According to BEEF-vdW, Ni2Ru4Lu5Y in #139 has a volume of 18.9 Å^3/atom.
According to r2SCAN, Ti4AuIn3 in P4/mmm has a volume of 18.4 Å^3/atom.